Calculated properties

Q: What does r2SCAN+rVV10 give for Si(OH)(OtBu)3 adsorbed on bare Cu(111) (molecularly adsorbed at 0.67 per nm²) (remark: this method missed its lab check)?
A: The adsorption energy (negative if bound) is -1.31 eV.